Computed values

| Compound | System | Method | Remark | Result |
|---|---|---|---|---|
| rearranged form of fluorinated β-Ga2O3(010), with terminal F and bridging F, after replacing 1.5 O per nm² by 2 F each | reaction O(surface) + F2(g) → 2 F(surface) + 1/2 O2(g), 1.37 nm² cell | rev-vdW-DF2//r2SCAN+rVV10 | not checked against measurements | mean ΔE$_{rxn}$ from zero up to this coverage -3.77 eV |
| monolayer MoS2, after adsorbing 2.9 Cl per nm² | reaction 1/2 Cl2(g) → Cl(surface), 1.40 nm² cell | RPBE//r2SCAN+rVV10 | not checked against measurements; a rebuilt layer, which a real surface needn't reach; this coverage is unstable against its neighbours, or a lower structure was missed | mean ΔE$_{rxn}$ from zero up to this coverage 0.76 eV |
| initially clean Al(100) after adsorption of 18.9 F atoms per nm² | reaction HF(g) → F(surface) + 1/2 H2(g), 1.27 nm^2 surface supercell | r2SCAN+rVV10 | this method missed its lab check; a rebuilt layer, which a real surface needn't reach | mean ΔE$_{rxn}$ from zero up to this coverage -2.10 eV |
| AlN(10-10), with one OH on each top Al and one H on each top N, after adsorbing 6.5 HCl per nm² | reaction HCl(g) → HCl(surface, split or whole), 0.93 nm^2 surface supercell | rev-vdW-DF2//r2SCAN+rVV10 | not checked against measurements; a rebuilt layer, which a real surface needn't reach; the starting surface has a lower form | mean ΔE$_{rxn}$ from zero up to this coverage -1.20 eV; mean reaction energy between 4.3 nm⁻² and this coverage -1.45 eV |